Formula; Symmetry; System; Theory; First-shell Ge bond distance (max.) [Å]; Lattice strain Δd/d0 of the (001) planes [%]
Cs4CdZnGe2; C2/m; -3% biaxial strain in the (001) plane; DFT (r2SCAN); 2.577; 3.059